Calculated properties

Within optB88-vdW//rev-vdW-DF2, Al(EtCp)(CH3)2 adsorbed on Al-terminated Ni2Al3(10-11) (remark: the same calculation in rev-vdW-DF2 missed its lab check on binding energies; an adsorbate's ring lies on the surface, and has nearly left its metal) is found to have a harmonic free energy of adsorption at 10 Pa (200 °C) of -0.62 eV, a harmonic free energy of adsorption at 10 Pa (300 °C) of -0.32 eV and a harmonic free energy of adsorption at 10 Pa (400 °C) of -0.02 eV.

CH2CHCCH adsorbed on the Ir (100) facet was studied in optB88-vdW//rev-vdW-DF2 (remark: the same calculation in rev-vdW-DF2 missed its lab check on binding energies), where its harmonic free energy of adsorption at 10 Pa (200 °C) equals -2.79 eV, its harmonic free energy of adsorption at 10 Pa (300 °C) equals -2.48 eV and its harmonic free energy of adsorption at 10 Pa (400 °C) equals -2.17 eV.